Calculated properties

crystal & case & functional & remark & net number of Ni atoms deposited per unit area per cycle at 400 °C [atoms/nm²] & net number of Si atoms deposited per unit area per cycle at 400 °C [atoms/nm²] \\
\hline
thermal ALD of NiSi2 on Si-terminated NiSi2(111) from Ni(EtCp)2, then Si2Cl6, then H2 & doses: 10 Pa for 2 s then 100 Pa for 10 s then 100 Pa for 10 s, with 5 s purges & a mean-field microkinetic model on RPBE//rev-vdW-DF2 (worse than guessing on published processes) & this model missed its lab check; growth from the precursor alone may be false; the model has no sink for the precursor's carbon, so any that stays limits growth; saturation is unsure, as dense layers rebuild the surface; no growth of NiSi2; that may be false, as this functional puts deposition too far uphill & 0.00 & 0.00 \\